Simulation summary

At the DFT (r2SCAN) level, the (201) surface of LiMgN (space group Pnma) shows a surface energy of 1.02 J/m2.
At the DFT (r2SCAN) level, BaSr2O3(10-13) surface (space group P-3m1, trigonal) shows a surface energy of 0.65 J/m2.
At the DFT (PBEsol) level, Y2Co3Si(01-15) surface (space group R-3m, rhombohedral) (no spin) shows a surface energy of 1.66 J/m2.
At the DFT (r2SCAN) level, the (010) surface of SnGeS2 (space group Pmc21) shows a surface energy of 0.21 J/m2.
At the DFT (r2SCAN) level, Zr4Zn2O(211) surface (space group Fd-3m, cubic) shows a surface energy of 1.85 J/m2.
According to DFT (r2SCAN), V5Si4(101) surface (space group P41212, tetragonal) has a surface energy of 2.06 J/m2.
According to DFT (r2SCAN), Hg8Cd7PtO16(20-1) surface (space group C2/m, monoclinic) (remark: may be polar) has a surface energy of 0.57 J/m2.
At the DFT (r2SCAN) level, MoRu3(0001) surface (space group P-6m2, hexagonal) shows a surface energy of 2.44 J/m2.
At the DFT (r2SCAN) level, the (201) surface of Mn2FeGaN (space group C2/m) shows a surface energy of 1.54 J/m2.
According to DFT (r2SCAN), Ni25Si9(01-12) surface (space group P-3, trigonal) (no spin) has a surface energy of 2.30 J/m2.
At the DFT (r2SCAN) level, AuPO4(111) surface (space group C2/c, monoclinic) shows a surface energy of 0.93 J/m2.
At the DFT (r2SCAN) level, kesterite Cu2BeSnS4(101) surface (remark: may be polar) shows a surface energy of 0.59 J/m2.
According to DFT (r2SCAN), ordered Ge0.0625Si0.9375F4(111) surface (space group P-43m, cubic) has a surface energy of 0.06 J/m2.
According to DFT (PBEsol), Pr2Co2Al(013) surface (space group Immm, orthorhombic) (no spin) has a surface energy of 1.21 J/m2.
According to DFT (r2SCAN), the (110) surface of Ti6In2O (space group C2/m) has a surface energy of 1.70 J/m2.
According to r²SCAN+rVV10, the (110) surface of Rb2Pb2Te3 (space group Pnma) has a surface energy of 0.30 J/m2.